Calculated properties

compound & symmetry & system & theory & remark & total spin moment per cell [μ_B] & maximum spin magnetic moment on a single atom [μ_B] \\
\hline
Al3NP2 & P-4m2 & O substituting for P (site 3 of 3), 1 in 16 & HSE06 & doubtful & 0.250 & 0.006 \\
Sc$_{3}$AlO$_{6}$ & C2/m & Ti at the Sc position ($\mathrm{Ti_{Sc}}$) (5-fold site), 1 in 12 & r2SCAN+D3(BJ)-ATM & - & 1 & 0.704 \\
Ce$_{3}$AlN & Pm$\bar{3}$m & Pb at the Al position ($\mathrm{Pb_{Al}}$), 1 in 7 & HSE06 & - & 21.87 & 0.987 \\
HgGa$_{2}$Se$_{3}$Te & P1 & neutral Ga vacancy ($\mathrm{V_{Ga}}$) (site 2 of 2), 35-atom cell & PBEsol & - & 1 & 0.268 \\